According to r2SCAN-D4//ωB97X-D3(BJ), the gas-phase EI fragmentation ReOCl₂ + e⁻ → [ReCl₂]⁺ + O + 2e⁻ (remark: not checked against measurements) has a 0 K thermochemical threshold energy of 15.45 eV.

At the ωB97M-V without VV10//ωB97X-D3(BJ) level, gaseous Al(tBu)3 (name: tris(tert-butyl)aluminium) (remark: not checked against measurements) shows a static electronic polarizability (αxx + αyy + αzz)/3 of 26.3 Å3.